## In5GaF8 [I-4]
DFT-r2SCAN results
⟨ε_∞⟩: 4.32

## silicon dioxide (SiO2) [Fd-3m]
DFT-r2SCAN results
⟨ε_∞⟩: 2.01
measured: SiO2 (α-quartz, P3121): electronic permittivity = 2.4